{"compound": "Rb2MgSn", "space_group": "Cmcm", "method": "r²SCAN", "shortest Mg–Sn bond length [Å]": 2.79, "dNN(Rb–Rb) [Å]": 3.90}
{"compound": "Ni5Cu2Zn2", "space_group": "C2/m", "method": "r²SCAN", "shortest Ni–Cu bond length [Å]": 2.45, "dNN(Ni–Ni) [Å]": 2.47, "shortest Ni–Zn bond length [Å]": 2.48}
{"compound": "KCrBr2F", "space_group": "P4/mmm", "method": "r2SCAN+U+rVV10", "shortest Cr–F bond length [Å]": 1.96, "shortest Cr–Br bond length [Å]": 2.72, "shortest K–Br bond length [Å]": 3.35}
{"compound": "Sr3PdIrO6", "space_group": "C2/c", "method": "r²SCAN", "shortest Ir–O bond length [Å]": 2.01, "shortest Pd–O bond length [Å]": 2.05, "shortest Sr–O bond length [Å]": 2.49}
{"compound": "CeCu5Au", "space_group": "Pnma", "method": "r²SCAN", "dNN(Cu–Cu) [Å]": 2.45, "shortest Cu–Au bond length [Å]": 2.63, "shortest Ce–Cu bond length [Å]": 2.92}
{"compound": "Pb5InBr11", "space_group": "C2/m", "method": "r2SCAN+rVV10", "shortest Pb–Br bond length [Å]": 2.96, "shortest In–Br bond length [Å]": 3.68}
{"compound": "RbCaScCl6", "space_group": "P-31c", "method": "r2SCAN+rVV10", "shortest Sc–Cl bond length [Å]": 2.50, "shortest Ca–Cl bond length [Å]": 2.72, "shortest Rb–Cl bond length [Å]": 3.23}
{"compound": "La3AuSnSe7", "space_group": "P6_3", "method": "r2SCAN+rVV10", "shortest Sn–Se bond length [Å]": 2.49, "shortest Au–Se bond length [Å]": 2.54, "shortest La–Se bond length [Å]": 3.02}